Simulation summary

[G0W0@r2SCAN] K3P (P63/mmc): computed least direct gap by G0W0 with spin-orbit coupling = 1.10 eV, computed excess of the least direct gap over the band gap by G0W0 with spin-orbit coupling = 0.05 eV
[DFT-r2SCAN] SrZrN2 (R-3m): energy of formation = -1.6 eV/atom
[r2SCAN+rVV10] monoclinic W₇Co₄B₇Te₂ (No. 8): density = 12.42 g/cm³, energy above competing phases = 216 meV/atom, cohesive energy = 6.58 eV/atom, states at Fermi level = 0.37 per eV per atom
[DFT-r2SCAN] baddeleyite-type scandium oxyfluoride: energy of formation = -4.1 eV/atom
[DD-r2SCANH with spin-orbit coupling] vacancy-ordered double perovskite potassium hexabromopalladate(IV): computed band gap = 1.6 eV
[DFT-r2SCAN] SrYNiCoO5 (P4mm): computed band gap = 0.0 eV
[DFT-r2SCAN] hexagonal intermetallic Hf₂Fe₃Zn (No. 194): largest atomic moment = 2.37 μB, magnetisation = 0.00 T, size of the spin polarisation at Fermi level = 0.0 %, lead of parallel spins over the best other order = -37 meV per magnetic atom
[r2SCANh] CuBe3S4 (P-4m2): energy of formation = -1.0 eV/atom
[DFT-r2SCAN] tetragonal manganese cobalt gallium carbide Mn₄Co₃GaC (No. 107): density = 7.46 g/cm³, cohesive energy = 4.30 eV/atom, states at Fermi level = 0.455 per eV per atom
[DFT-PBE] orthorhombic vanadium dioxide (No. 62): density = 5.07 g/cm³, energy above competing phases = 175 meV/atom, cohesive energy = 6.07 eV/atom, states at Fermi level = 0.28 per eV per atom; vs observed: VO2 (monoclinic, P21/c): cohesive energy 5.9241 eV per atom (0 K); VO2 (monoclinic, P21/c): density 4.65 g/cm³ (X-ray density)
[DFT-r2SCAN] trigonal thorium protactinium oxide Th₂PaO₆ (No. 164): density = 10.15 g/cm³, energy above competing phases = 10 meV/atom, cohesive energy = 7.99 eV/atom
[DFT-r2SCAN] monoclinic potassium cadmium indium oxide KCd₃InO₅ (No. 10): net moment = 0.0 μB/atom